Simulation summary

- Zn(NO3)2·2H2O(001) (P21/c), top layer 2 O, then N, from the bulk band edges: r2SCAN+rVV10 ionization potential 8.68 eV
- O2Ti5(301) (C2/c), top layer O2Ti5, then O2Ti5: r²SCAN mean tensile surface stress (τ11 + τ22)/2 1.4 N/m
- GaIr2Nb2Sb (I-42d), C_Sb center: r2SCAN with HSE06 band edges E(0/-) - E_VBM 0.01 eV, E_CBM - E(0/-) 0.97 eV
- BaSbO2Cl (Cmcm), La on Ba's site: r2SCAN with HSE06 band edges (remark: further charges may be stable) unpaired electron number in the q = +1 state 0.00, unpaired electron number in the q = 0 state 1
- BaTi2O5 (barium dititanate) (C2/m), (100) surface, top layer O, then Ba, from the bulk band edges: HSE06 conduction band minimum below the vacuum level 3.47 eV
- La2N6SrTa2(103) (I4/mmm), top layer N, then La and N, from the bulk band edges: r²SCAN ionization potential 3.06 eV
- As3Be2Ge2P (C2), O_As center, site 4c at 0.25 0.24 0.22: HSE06 E(+/0) - E_VBM 0.02 eV, E_CBM - E(+/0) 1.31 eV, E(0/-) - E_VBM 0.65 eV, E_CBM - E(0/-) 0.68 eV, E(-/2-) - E_VBM 1.26 eV, E_CBM - E(-/2-) 0.07 eV
- As2BaSr2 (P-3m1), Ba_i center, in the growth that favours it most: r2SCAN+rVV10 with HSE06 band edges (remark: further charges may be stable) formation energy ΔEf with the Fermi level at the center of the bandgap 0.87 eV
- Sm(IO3)3·2H2O(010) (P-1), top layer half a layer of O, then half a layer of H, O, 2 H, half a layer of O and IO: r2SCAN+rVV10 (remark: 4f levels left out) mean tensile surface stress (τ11 + τ22)/2 -0.2 N/m
- C2Na2Pt(11-20) (P-3m1), top layer C2Na2Pt, then C2Na2Pt, from the bulk band edges: r²SCAN conduction band minimum below the vacuum level 3.56 eV
- Ba3I2Se4(11-1) (C2/c), top layer I, then Se, from the bulk band edges: HSE06 conduction band minimum below the vacuum level 2.57 eV
- monoclinic ruthenium tetraphosphide(001), top layer half a layer of P, then P, from the bulk band edges: r²SCAN ionization potential 5.39 eV
- CeNbO4 (cerium niobate) (C2/c), (11-1) surface, top layer O, then Ce, from the bulk band edges: r2SCAN+U conduction band minimum below the vacuum level 1.49 eV
- Li8N2Te (I41md), V_Li center, site 16c at 0.19 0.25 0.55, in the growth that favours it most: r2SCAN with HSE06 band edges (remark: further charges may be stable) ΔEf(q = 0) with the Fermi energy at the VBM 1.15 eV, ΔEf(q = -1) with the Fermi energy at the VBM 1.80 eV
- Ag2CdSnSe2S2 (Fmm2), self-trapped hole: r2SCAN+rVV10 (remark: no self-trapped carrier was found) trapping energy 0.00 eV
- AlCr5Se8(111) (F-43m), top layer half a layer of Cr, then Al, from the bulk band edges: HSE06 conduction band minimum below the vacuum level 4.34 eV
- BeAs2 (C2/c), (11-1) surface, ending in Be3As3 over 4 As, from the bulk band edges: r²SCAN ionization potential 4.84 eV
- Zn2TiO4 (zinc orthotitanate) (Imma), (110) surface, top layer half a layer of Zn, then ZnTiO4, from the bulk band edges: HSE06 conduction band minimum below the vacuum level 3.58 eV
- β-Cs2I4O11, Sr_Cs center, site 4e at 0.37 0.25 0.43: HSE06 E(+/-) - E_VBM 2.63 eV, E_CBM - E(+/-) 1.70 eV
- cuprite copper(I) oxide, O_i center: HSE06 E(-/2-) - E_VBM 1.96 eV, E_CBM - E(-/2-) 0.07 eV
- As2CaPd2(001) (I4/mmm), top layer Ca, then As: r²SCAN work function 2.36 eV
- zincblende gallium phosphide, interstitial Zn diffusion, q=+2: RPA+ on r2SCAN's orbitals 3D migration barrier 0.63 eV
- Pu2C3-type lanthanum sesquicarbide(110), top layer half a layer of C, then C: r²SCAN work function 2.89 eV
- ilmenite-type MgGeO3 (R-3), O vacancy: r2SCAN with HSE06 band edges emission linewidth at room temperature for hole capture by the +1 charge state 0.77 eV